First-principles data

compound	case	theory	remark	result
a-In–Ga–Zn–O with cation ratio In:Ga:Zn = 10:1:1	In atom (bonded to 6 O; 3.75 Å from the defect) at an O vacancy holding one H (charge +1; as H on metal; the missing O was bonded to 2 Ga and 1 Zn; nearest metals Ga at 1.8 Å, Zn at 1.9 Å, Ga at 2.8 Å, Ga at 3.2 Å and In at 3.5 Å)	HSE06 on r2SCAN geometries	such values missed their lab check, which had only other elements; a learned potential made the glass; the sign means little, as η is near 1	C_Q(¹¹⁵In) -103 MHz
a-In–Ga–Zn–O with cation ratio In:Ga:Zn = 2:3:1	In atom (bonded to 5 O; 2.89 Å from the defect) at an O vacancy (charge +2; the missing O was bonded to 2 In, 1 Ga and 1 Zn; nearest metals In at 2.3 Å, Zn at 2.3 Å, In at 2.9 Å, Ga at 2.9 Å and Ga at 3.4 Å)	LAK on r2SCAN geometries	such values missed their lab check, which had only other elements; a learned potential made the glass	C_Q(¹¹⁵In) 188 MHz
amorphous In-Ga-Zn oxide (In:Ga:Zn = 5:1:6)	In atom (with a share of the trapped electrons; neighbours O at 2.10, 2.29 and 2.31 Å; nearest metal In at 3.26 Å; 1.68 Å from the defect) at an O vacancy with one H 3.2 Å away (charge -1; as H on metal; the missing O was bonded to 1 In, 1 Ga and 1 Zn; the metals nearest to the vacant site are In at 1.7 Å, In at 2.0 Å, In at 2.3 Å, Zn at 2.3 Å and Zn at 3.7 Å)	HSE06 on r2SCAN geometries	such values missed their lab check, which had only other elements; a learned potential made the glass; the structure isn't a minimum in HSE06; metals trap two of the electrons, and in HSE06 such forms are almost never as stable as charge +1	C_Q(¹¹⁵In) -275 MHz; quadrupolar asymmetry parameter ηQ 0.75
amorphous indium gallium oxide with an atomic In:Ga ratio of 2:1	In atom (bonded to 6 O at 2.10 to 2.26 Å), pristine structure from quench run 4	r²SCAN	such values missed their lab check, which had only other elements; a learned potential made the glass	C_Q(¹¹⁵In) -160 MHz; quadrupolar asymmetry parameter ηQ 0.73
amorphous In-Ga-Zn oxide (In:Ga:Zn = 5:1:3)	In atom (bonded to 6 O; 2.97 Å from the defect) at interstitial H (charge +1; as a hydroxyl; nearest metals Zn at 2.4 Å, Ga at 2.4 Å, In at 2.4 Å, In at 2.5 Å and Zn at 2.6 Å)	r²SCAN	such values missed their lab check, which had only other elements; a learned potential made the glass	C_Q(¹¹⁵In) -157 MHz; quadrupolar asymmetry parameter ηQ 0.43
a-In–Ga–Zn–O with cation ratio In:Ga:Zn = 3:1:1	In atom (bonded to 5 O; 3.99 Å from the defect) at an O vacancy (charge 0; the missing O was bonded to 2 In, 1 Ga and 1 Zn; nearest metals Ga at 1.4 Å, In at 2.0 Å, In at 2.2 Å, Zn at 2.6 Å and Ga at 3.2 Å)	LAK on r2SCAN geometries	such values missed their lab check, which had only other elements; a learned potential made the glass; it may ionize in a larger cell	C_Q(¹¹⁵In) 215 MHz
a-In–Ga–Zn–O with cation ratio In:Ga:Zn = 1:1:2	In atom (bonded to 5 O; to 6 O without the defect; 2.47 Å from the defect) at an O vacancy holding one H (charge +1; as H on metal; the missing O was bonded to 1 In, 1 Ga and 2 Zn; nearest metals Ga at 1.8 Å, Zn at 2.2 Å, In at 2.5 Å, Zn at 2.9 Å and Ga at 3.2 Å)	LAK on r2SCAN geometries	such values missed their lab check, which had only other elements; a learned potential made the glass	C_Q(¹¹⁵In) 422 MHz
amorphous In-Ga-Zn oxide (In:Ga:Zn = 1:2:1)	In atom (with a share of the trapped electrons; neighbours O at 2.11, 2.11 and 2.24 Å; nearest metal In at 2.91 Å; 3.6 Å from the defect) at an O vacancy holding one H (charge -1; as H on metal; the missing O was bonded to 1 In and 2 Ga; nearest metals Ga at 1.9 Å, Ga at 1.9 Å, Zn at 3.0 Å, Ga at 3.1 Å and Ga at 3.2 Å)	LAK on r2SCAN geometries	such values missed their lab check, which had only other elements; a learned potential made the glass; it may ionize in a larger cell; metals trap two of the electrons, and in HSE06 such forms are almost never as stable as charge +1; includes a lasting rearrangement of the glass	C_Q(¹¹⁵In) -343 MHz; quadrupolar asymmetry parameter ηQ 0.73